With a collision-limit estimate on PBE0-D3(BJ), we obtain for the gas-phase reaction InBr3(OMe2) → InBr3 + Me2O (remark: not checked against measurements) an upper-bound log10 k(p→∞) at 200 °C, with k in s⁻¹ of 8.4, an upper-bound log10 k(p→∞) at 300 °C, with k in s⁻¹ of 10.1 and an upper-bound log10 k(p→∞) at 400 °C, with k in s⁻¹ of 11.2. With a collision-limit estimate on CCSD(T)//PBE0-D3(BJ), we obtain for the gas-phase reaction SbMe2(hmds) → SbMe2 + hmds (hmds: bis(trimethylsilyl)amido) (remark: not checked against measurements) an upper-bound log10 k(p→∞) at 200 °C, with k in s⁻¹ of -11.4, an upper-bound log10 k(p→∞) at 300 °C, with k in s⁻¹ of -5.8 and an upper-bound log10 k(p→∞) at 400 °C, with k in s⁻¹ of -1.9. Calculations on the gas-phase reaction Zr(nPr)4 → Zr(nPr)3 + nPr with a collision-limit estimate on r²SCAN-D4//PBE0-D3(BJ) (remark: not checked against measurements) yield an upper-bound log10 k(p→∞) at 200 °C, with k in s⁻¹ of -9.6, an upper-bound log10 k(p→∞) at 300 °C, with k in s⁻¹ of -4.4 and an upper-bound log10 k(p→∞) at 400 °C, with k in s⁻¹ of -0.7. Calculations on the gas-phase reaction [Mg(OSiMe3)2]2 → 2 Mg(OSiMe3)2 with a collision-limit estimate on r²SCAN-D4//PBE0-D3(BJ) (remark: not checked against measurements) yield an upper-bound log10 k(p→∞) at 200 °C, with k in s⁻¹ of -10.2, an upper-bound log10 k(p→∞) at 300 °C, with k in s⁻¹ of -4.8 and an upper-bound log10 k(p→∞) at 400 °C, with k in s⁻¹ of -1.0. With a collision-limit estimate on r²SCAN-D4//PBE0-D3(BJ), we obtain for the gas-phase reaction [In(OtBu)3]2 → 2 In(OtBu)3 (remark: not checked against measurements) an upper-bound log10 k(p→∞) at 200 °C, with k in s⁻¹ of -4.0, an upper-bound log10 k(p→∞) at 300 °C, with k in s⁻¹ of 0.3 and an upper-bound log10 k(p→∞) at 400 °C, with k in s⁻¹ of 3.4. Calculations on the gas-phase reaction TaI → Ta + I with a collision-limit estimate on ωB97M(2)//PBE0-D3(BJ) (remark: not checked against measurements; spin-orbit coupling is treated only roughly; a ground state's spin is unsure) yield an upper-bound log10 k(p→∞) at 200 °C, with k in s⁻¹ of -13.5, an upper-bound log10 k(p→∞) at 300 °C, with k in s⁻¹ of -8.7 and an upper-bound log10 k(p→∞) at 400 °C, with k in s⁻¹ of -5.3. Calculations on the gas-phase reaction Nb(O)Me3 → Nb(O)Me2 + Me with a collision-limit estimate on ωB97M(2)//PBE0-D3(BJ) (remark: not checked against measurements; a structure keeps a stray imaginary mode) yield an upper-bound log10 k(p→∞) at 200 °C, with k in s⁻¹ of -15.8, an upper-bound log10 k(p→∞) at 300 °C, with k in s⁻¹ of -9.9 and an upper-bound log10 k(p→∞) at 400 °C, with k in s⁻¹ of -5.7. With a collision-limit estimate on CCSD(T)//PBE0-D3(BJ), we obtain for the gas-phase reaction Co(MeCp)(chd) → Co(chd) + MeCp (chd: 1,3-cyclohexadiene) (remark: not checked against measurements; a ground state's spin is unsure; a large T1 diagnostic) an upper-bound log10 k(p→∞) at 200 °C, with k in s⁻¹ of -33.5, an upper-bound log10 k(p→∞) at 300 °C, with k in s⁻¹ of -23.9 and an upper-bound log10 k(p→∞) at 400 °C, with k in s⁻¹ of -17.1. With a collision-limit estimate on PBE0-D3(BJ), we obtain for the gas-phase reaction Ti(OMe)3(OiPr) → Ti(OMe)3 + OiPr (remark: not checked against measurements) an upper-bound log10 k(p→∞) at 200 °C, with k in s⁻¹ of -21.2, an upper-bound log10 k(p→∞) at 300 °C, with k in s⁻¹ of -13.8 and an upper-bound log10 k(p→∞) at 400 °C, with k in s⁻¹ of -8.5. Calculations on the gas-phase reaction Al(OEt)3 → Al(OEt)2 + OEt with a collision-limit estimate on ωB97M(2)//PBE0-D3(BJ) (remark: not checked against measurements) yield an upper-bound log10 k(p→∞) at 200 °C, with k in s⁻¹ of -31.6, an upper-bound log10 k(p→∞) at 300 °C, with k in s⁻¹ of -22.4 and an upper-bound log10 k(p→∞) at 400 °C, with k in s⁻¹ of -15.9. Calculations on the gas-phase reaction ScCp2(NCO) → ScCp2 + NCO with a collision-limit estimate on PBE0-D3(BJ) (remark: not checked against measurements) yield an upper-bound log10 k(p→∞) at 200 °C, with k in s⁻¹ of -34.1, an upper-bound log10 k(p→∞) at 300 °C, with k in s⁻¹ of -24.9 and an upper-bound log10 k(p→∞) at 400 °C, with k in s⁻¹ of -18.4. With a collision-limit estimate on PBE0-D3(BJ), we obtain for the gas-phase reaction SeH(iPr) → SeH + iPr (remark: not checked against measurements) an upper-bound log10 k(p→∞) at 200 °C, with k in s⁻¹ of -9.2, an upper-bound log10 k(p→∞) at 300 °C, with k in s⁻¹ of -4.5 and an upper-bound log10 k(p→∞) at 400 °C, with k in s⁻¹ of -1.2. With a collision-limit estimate on CCSD(T)//PBE0-D3(BJ), we obtain for the gas-phase reaction Rh(allyl)(CO)2 → Rh(CO)2 + allyl (remark: not checked against measurements; the program warned about an electronic state) an upper-bound log10 k(p→∞) at 200 °C, with k in s⁻¹ of -17.5, an upper-bound log10 k(p→∞) at 300 °C, with k in s⁻¹ of -10.9 and an upper-bound log10 k(p→∞) at 400 °C, with k in s⁻¹ of -6.3. Calculations on the gas-phase reaction [Li(NEt2)]2 → 2 Li(NEt2) with a collision-limit estimate on ωB97M-V//PBE0-D3(BJ) (remark: not checked against measurements) yield an upper-bound log10 k(p→∞) at 200 °C, with k in s⁻¹ of -4.8, an upper-bound log10 k(p→∞) at 300 °C, with k in s⁻¹ of -0.7 and an upper-bound log10 k(p→∞) at 400 °C, with k in s⁻¹ of 2.2. With a collision-limit estimate on PBE0-D3(BJ), we obtain for the gas-phase reaction SiF3(SH) → SiF3 + SH (remark: not checked against measurements) an upper-bound log10 k(p→∞) at 200 °C, with k in s⁻¹ of -26.0, an upper-bound log10 k(p→∞) at 300 °C, with k in s⁻¹ of -18.4 and an upper-bound log10 k(p→∞) at 400 °C, with k in s⁻¹ of -13.1. With a collision-limit estimate on ωB97M-V//PBE0-D3(BJ), we obtain for the gas-phase reaction Ti(NMe2)3(OH) → Ti(NMe2)3 + OH (remark: not checked against measurements) an upper-bound log10 k(p→∞) at 200 °C, with k in s⁻¹ of -34.8, an upper-bound log10 k(p→∞) at 300 °C, with k in s⁻¹ of -25.8 and an upper-bound log10 k(p→∞) at 400 °C, with k in s⁻¹ of -19.4. Calculations on the gas-phase reaction Cr(CO)5(PF3) → Cr(CO)5 + PF3 with a collision-limit estimate on r²SCAN-D4//PBE0-D3(BJ) (remark: not checked against measurements) yield an upper-bound log10 k(p→∞) at 200 °C, with k in s⁻¹ of -0.6, an upper-bound log10 k(p→∞) at 300 °C, with k in s⁻¹ of 2.7 and an upper-bound log10 k(p→∞) at 400 °C, with k in s⁻¹ of 5.1. Calculations on the gas-phase reaction SnH3(NEtMe) → SnH3 + NEtMe with a collision-limit estimate on r²SCAN-D4//PBE0-D3(BJ) (remark: not checked against measurements) yield an upper-bound log10 k(p→∞) at 200 °C, with k in s⁻¹ of -5.7, an upper-bound log10 k(p→∞) at 300 °C, with k in s⁻¹ of -1.5 and an upper-bound log10 k(p→∞) at 400 °C, with k in s⁻¹ of 1.5. Calculations on the gas-phase reaction ScCl2(NEtMe) → ScCl2 + NEtMe with a collision-limit estimate on CCSD(T)//PBE0-D3(BJ) (remark: not checked against measurements) yield an upper-bound log10 k(p→∞) at 200 °C, with k in s⁻¹ of -23.6, an upper-bound log10 k(p→∞) at 300 °C, with k in s⁻¹ of -16.1 and an upper-bound log10 k(p→∞) at 400 °C, with k in s⁻¹ of -10.9. Calculations on the gas-phase reaction BiMe2(NHMe) → BiMe2 + NHMe with a collision-limit estimate on CCSD(T)//PBE0-D3(BJ) (remark: not checked against measurements) yield an upper-bound log10 k(p→∞) at 200 °C, with k in s⁻¹ of -4.1, an upper-bound log10 k(p→∞) at 300 °C, with k in s⁻¹ of -0.2 and an upper-bound log10 k(p→∞) at 400 °C, with k in s⁻¹ of 2.6. With a collision-limit estimate on r²SCAN-D4//PBE0-D3(BJ), we obtain for the gas-phase reaction HfF3(OH) → HfF3 + OH (remark: not checked against measurements) an upper-bound log10 k(p→∞) at 200 °C, with k in s⁻¹ of -42.4, an upper-bound log10 k(p→∞) at 300 °C, with k in s⁻¹ of -32.1 and an upper-bound log10 k(p→∞) at 400 °C, with k in s⁻¹ of -24.8. With a collision-limit estimate on r²SCAN-D4//PBE0-D3(BJ), we obtain for the gas-phase reaction SeMeBr → SeMe + Br (remark: not checked against measurements) an upper-bound log10 k(p→∞) at 200 °C, with k in s⁻¹ of -8.2, an upper-bound log10 k(p→∞) at 300 °C, with k in s⁻¹ of -4.0 and an upper-bound log10 k(p→∞) at 400 °C, with k in s⁻¹ of -1.1. Calculations on the gas-phase reaction IrCp(C4H6) → Ir(C4H6) + Cp (C4H6: butadiene) with a collision-limit estimate on ωB97M-V//PBE0-D3(BJ) (remark: not checked against measurements) yield an upper-bound log10 k(p→∞) at 200 °C, with k in s⁻¹ of -37.5, an upper-bound log10 k(p→∞) at 300 °C, with k in s⁻¹ of -27.3 and an upper-bound log10 k(p→∞) at 400 °C, with k in s⁻¹ of -20.1. With a collision-limit estimate on PBE0-D3(BJ), we obtain for the gas-phase reaction TeH(iBu) → TeH + iBu (remark: not checked against measurements; spin-orbit coupling is treated only roughly) an upper-bound log10 k(p→∞) at 200 °C, with k in s⁻¹ of -5.5, an upper-bound log10 k(p→∞) at 300 °C, with k in s⁻¹ of -1.4 and an upper-bound log10 k(p→∞) at 400 °C, with k in s⁻¹ of 1.5.